Calculated properties

formula & space group & functional & 365 nm k value of the film & n (film, λ = 365 nm) \\
\hline
orthorhombic NiSi3P4 & Pmc21 & r²SCAN with the gap of HSE06, with independent particles & 2.67 & 3.66 \\
orthorhombic Ir3VNbTaGe3 & Imm2 & r²SCAN with the gap of HSE06, with independent particles & 2.44 & 3.84 \\